Simulation summary

PBEsol on r²SCAN+rVV10 geometries predicts that Ce substituting for Hf at the 180° domain wall on (010) in ferroelectric orthorhombic (Pca2_1) HfO$_{2}$ (locally Pbca wall with tetragonal-mode reversal but no polar-layer shift, one q = 0 defect per 53 Å² of wall, located at (0, 0, 0) in the non-polar parent cell) (remark: not checked against measurements) has a defect binding energy at the domain wall, where positive values favor binding of 0.014 eV and an absolute energy difference between the two domains of 0.000 eV.
LDA on r²SCAN+rVV10 geometries predicts that Yb in place of Al at the 180° domain wall on (21-30) in wurtzite AlN (an IDB* with a kink every 2½ cells, whose step moves those kinks, charge 0, one defect per 82 Å² of wall) (remark: not checked against measurements) has a defect binding energy at the domain wall, where positive values favor binding of 0.061 eV and an absolute energy difference between the two domains of 0.000 eV.
PBEsol on r²SCAN+rVV10 geometries predicts that Ti substituting for Al at the 180° domain wall on (10$\bar{1}$0) in wurtzite AlN (IDB* boundary (zigzag), defect carrying charge +1, sheet density of one defect per 93 Å²) (remark: not checked against measurements; uncorrected for its images' field, which can attract the wall) has a defect binding energy at the domain wall, where positive values favor binding of 0.071 eV and an absolute energy difference between the two domains of 0.000 eV.
LDA on r²SCAN+rVV10 geometries predicts that H⁺ bonded to N at the 180° (10$\bar{1}$0) domain wall in wurtzite GaN (IDB* boundary (zigzag), defect carrying charge +1, sheet density of one defect per 99 Å²) (remark: not checked against measurements; uncorrected for its images' field, which can attract the wall) has a defect binding energy at the domain wall, where positive values favor binding of 0.585 eV and an absolute energy difference between the two domains of 0.000 eV.
r²SCAN on r²SCAN+rVV10 geometries gives (La_Hf, V_O) defect pair at the 180° domain wall parallel to (110) in the polar orthorhombic Pca2₁ phase of Hf$_{0.5}$Zr$_{0.5}$O$_{2}$ (tetragonal displacement pattern reversed, zero shift between polar layers, layered cation ordering alternating along the c axis, defect pair with q = +1 at (0, 0, 0) and (0.25, -0.25, 0.25) in nonpolar parent coordinates, O site of coordination number 3, areal pair density 1/(74 Å²) on the wall) (remark: not checked against measurements; the defect changes its form as the wall passes; a layer can be half reversed, so the wall's places are only nominal; uncorrected for its images' field, which can attract the wall) a defect binding energy at the domain wall, where positive values favor binding of 1.123 eV.
r²SCAN on r²SCAN+rVV10 geometries predicts that La substituting for Hf at the 180° domain wall on (010) in ferroelectric orthorhombic (Pca2_1) HfO$_{2}$ (tetragonal order retained and polar layers in registry across the DW, defect charge -1, site (0, 0, 0) of the nonpolar reference cell, 1 defect/106 Å² of DW) (remark: not checked against measurements; uncorrected for its images' field, which can attract the wall) has a defect binding energy at the domain wall, where positive values favor binding of 0.224 eV and an absolute energy difference between the two domains of 0.003 eV.
r²SCAN+rVV10 gives H⁺ bonded to O at the 180° (10$\bar{1}$0) domain wall in wurtzite ZnO (IDB* boundary (zigzag), defect carrying charge +1, sheet density of one defect per 101 Å²) (remark: not checked against measurements; the defect partly reverses its neighbours; uncorrected for its images' field, which can attract the wall) a defect binding energy at the domain wall, where positive values favor binding of 0.403 eV and an absolute energy difference between the two domains of 0.000 eV.
r²SCAN+rVV10 predicts that F in place of O at the 180° domain wall on (100) in tetragonal PbTiO3 (with a and b clamped to SrTiO3, charge +1, defect at (0, 0.5, 0.5) of the non-polar parent's cell, one defect per 65 Å² of wall) (remark: not checked against measurements; uncorrected for its images' field, which can attract the wall) has a defect binding energy at the domain wall, where positive values favor binding of 0.087 eV and an absolute energy difference between the two domains of 0.001 eV.
PBEsol on r²SCAN+rVV10 geometries gives Y substituting for Hf at the 180° domain wall on (010) in ferroelectric orthorhombic (Pca2_1) HfO$_{2}$ (with the tetragonal pattern kept and the polar layers in register, at -1% biaxial strain across the polar axis, charge -1, defect at (0, 0, 0) of the non-polar parent's cell, one defect per 53 Å² of wall) (remark: not checked against measurements; the wall is held partway through a step, so it depends on the defects' spacing; uncorrected for its images' field, which can attract the wall) a defect binding energy at the domain wall, where positive values favor binding of 0.103 eV.
r²SCAN+rVV10 gives Y substituting for Al at the 180° domain wall on (21$\bar{3}$0) in wurtzite AlN (IDB* wall with one kink per 2.5 unit cells, moving by kink propagation, q = 0, wall area per defect 123 Å²) (remark: not checked against measurements) a defect binding energy at the domain wall, where positive values favor binding of 0.082 eV and an absolute energy difference between the two domains of 0.000 eV.
LDA on r²SCAN+rVV10 geometries gives Bi in place of Hf at the 180° domain wall on (010) in polar orthorhombic (Pca21) Hf0.5Zr0.5O2 (with the tetragonal pattern reversed and the polar layers in register, which is locally Pbca, cations ordered in planes that alternate along c, charge -1, defect at (0, 0, 0) of the non-polar parent's cell, one defect per 53 Å² of wall) (remark: not checked against measurements; uncorrected for its images' field, which can attract the wall) a defect binding energy at the domain wall, where positive values favor binding of 0.062 eV and an absolute energy difference between the two domains of 0.001 eV.
PBEsol on r²SCAN+rVV10 geometries gives a vacancy of Pb paired with a vacancy of O at the 180° domain wall on (100) in tetragonal PbTiO3 (with a and b clamped to SrTiO3, charge 0, defect at (0, 0, 0) and (-0.5, -0.5, 0) of the non-polar parent's cell, one defect per 65 Å² of wall) (remark: not checked against measurements; the defect partly reverses its neighbours) a defect binding energy at the domain wall, where positive values favor binding of 0.394 eV and an absolute energy difference between the two domains of 0.001 eV.
LDA on r²SCAN+rVV10 geometries gives ferroelectric Pca21 Hf$_{0.5}$Zr$_{0.5}$O$_{2}$ with the Y_Hf–V_O pair at a head-to-tail 90° (011) domain wall (a twin that exchanges b and c, by the operation (a,c,b), cations ordered in planes that alternate along a, charge +1, defect at (0, 0, 0) and (0.25, -0.25, -0.25) of the non-polar parent's cell, 3-fold O site, one defect per 75 Å² of wall) (remark: not checked against measurements; the periodic cell distorts the wall's potential step; the wall slides freely from some places; uncorrected for its images' field, which can attract the wall) a defect binding energy at the domain wall, where positive values favor binding of 0.657 eV.
PBEsol on r²SCAN+rVV10 geometries gives Mg substituting for Al at the 180° domain wall on (21$\bar{3}$0) in wurtzite AlN (IDB* wall with one kink per 2.5 unit cells, moving by kink propagation, q = -1, wall area per defect 82 Å²) (remark: not checked against measurements; uncorrected for its images' field, which can attract the wall) a defect binding energy at the domain wall, where positive values favor binding of 0.073 eV and an absolute energy difference between the two domains of 0.000 eV.
LDA on r²SCAN+rVV10 geometries gives the O_N–V_Al complex at the 180° domain wall parallel to (10$\bar{1}$0) in wz-AlN (m-plane IDB*, defect in the -2 charge state at (0.333, 0.667, 0) + (-0.333, 0.333, 0), nonpolar parent setting, areal density 1/(93 Å²)) (remark: not checked against measurements; uncorrected for its images' field, which can attract the wall) a defect binding energy at the domain wall, where positive values favor binding of 0.646 eV and an absolute energy difference between the two domains of 0.000 eV.
LDA on r²SCAN+rVV10 geometries predicts that Ta substituting for Al at the 180° domain wall on (10$\bar{1}$0) in wurtzite AlN (IDB* boundary (zigzag), defect carrying charge +2, sheet density of one defect per 93 Å²) (remark: not checked against measurements; uncorrected for its images' field, which can attract the wall) has a defect binding energy at the domain wall, where positive values favor binding of 0.112 eV and an absolute energy difference between the two domains of 0.000 eV.